Computed values

- FeSb (space group P63/mmc), no spin: LAK (remark: doubtful: it includes the strain energy of another functional's geometry) E − EFM (reference started ferromagnetic) 494.7 meV per Fe atom